[r²SCAN+rVV10] bare rutile-phase SnO2 (110) substrate, surface O atom (bonded to H and 2 Sn; level with the adsorbate-free surface's top heavy atom) beside reacted acetylacetone (enol) (split into C5H7O2 (on Sn) and H (on O)), areal coverage of 0.78 per square nanometer (remark: other products may be lower): O–H bond length = 0.97 Å, d_min(O–Sn) = 2.12 Å, O-Sn bond length (max) = 2.13 Å
[r²SCAN+rVV10] hydroxylated m-HfO2(001) slab with 7.6 bridge-bonded OH per nm² of surface, surface O atom (bonded to H and 2 Hf; accepting an H bond from O; 0.2 Å below the adsorbate-free surface's top heavy atom) beside reacted HCl (split into Cl (on Hf) and H (on O)), areal coverage of 0.95 per square nanometer (remark: other products may be lower): O–H bond length = 0.97 Å, d_min(O–Hf) = 2.13 Å, O-Hf bond length (max) = 2.18 Å, H···acceptor distance of the hydrogen bond accepted from O = 1.76 Å
[r²SCAN+rVV10] hydroxylated w-ZnO(0001) with a bridging OH coverage of 5.6 nm⁻², surface O atom (bonded to H and Zn, and to Sn of the adsorbate; 0.7 Å above the adsorbate-free surface's top heavy atom) beside the adsorbed product of the step O-H* + Sn(OMe)4 → O-Sn(OMe)3* + MeOH, areal coverage of 0.92 per square nanometer (remark: the slab has an unscreened polarization field; the product may have lower forms): O–H bond length = 0.97 Å, O–Zn bond length = 2.04 Å, substrate–adsorbate bond distance d(O–Sn) = 2.09 Å
[r²SCAN+rVV10] zb-ZnS(110) with one H2S per outermost Zn, 1/3 dissociated into SH + H, O atom (in OH; bonded to H, and to S of the surface; accepting an H bond from S, donating an H bond to S) of reacted atomic O (turned into OH (with H from the slab, on S)), areal coverage of 0.82 per square nanometer (remark: the surface is metastable, as it has a lower form; other products may be lower): O–H bond length = 1.02 Å, interatomic distance of the O-S bond (adsorbate to substrate) = 1.64 Å, H···acceptor distance of the hydrogen bond accepted from S = 1.98 Å, H···acceptor distance of the hydrogen bond donated to S = 1.98 Å, z coordinate relative to the highest non-hydrogen atom of the slab without adsorbate = 0.3 Å
[r²SCAN+rVV10] (OH + H)/Si(100)-(2×1) (one pair per dimer, all OH on one side of the row), surface O atom (bonded to H and Si, and to Si of the adsorbate; donating an H bond to O; level with the adsorbate-free surface's top heavy atom) beside intact adsorbed SiF2, areal coverage of 0.85 per square nanometer (remark: the surface is metastable, as it has a lower form; at best metastable, as a reacted form is lower): O–H bond length = 0.98 Å, O–Si bond length = 1.76 Å, substrate–adsorbate bond distance d(O–Si) = 1.92 Å, H···acceptor distance of the hydrogen bond donated to O = 1.97 Å
[r²SCAN+rVV10] (OH + H)/Ge(100)-(2×1) (one pair per dimer, all OH on one side of the row), O atom (in HO4Ru; bonded to H and Ru; accepting an H bond from O) of reacted RuO4 (turned into HO4Ru (with H from the slab, on Ge)), areal coverage of 0.78 per square nanometer (remark: other products may be lower): O–H bond length = 0.97 Å, O–Ru bond length = 1.92 Å, H···acceptor distance of the hydrogen bond accepted from O = 1.94 Å, z coordinate relative to the highest non-hydrogen atom of the slab without adsorbate = 0.8 Å
[r²SCAN+rVV10] hydroxylated α-Al2O3(0001), with 15.3 bridging OH per nm², surface O atom (bonded to H and 2 Al, and to Al of the adsorbate; 0.1 Å above the adsorbate-free surface's top heavy atom) beside the adsorbed product of the step O-H* + O-AlMe(OiPr)* → (O)2Al(OiPr)* + CH4 (earlier: AlMe2(OiPr) monomer binds at O-H and loses Me as CH4), coverage 0.73 per nm² (remark: the product may have lower forms): O–H bond length = 0.97 Å, d_min(O–Al) = 1.90 Å, O-Al bond length (max) = 2.10 Å, substrate–adsorbate bond distance d(O–Al) = 1.87 Å
[r²SCAN+rVV10] bare Cu(111), O atom (bonded to H and C, and to Cu of the surface) of intact adsorbed tBuOH, coverage 1.14 per nm²: O–H bond length = 0.97 Å, O–C bond length = 1.47 Å, interatomic distance of the O-Cu bond (adsorbate to substrate) = 2.16 Å, z coordinate relative to the highest non-hydrogen atom of the slab without adsorbate = 2.2 Å